Calculated properties

When oxygen vacancy with incorporated fluorine near the interface between amorphous HfO₂ and the amorphous SiO₂ beneath it (distance from interface 1 into the amorphous SiO₂: 1.5 Å) is calculated with HSE06 (remark: one site in one model; this method missed its lab check), the transition level above valence band of amorphous HfO2 (+1/-1) is 4.76 eV.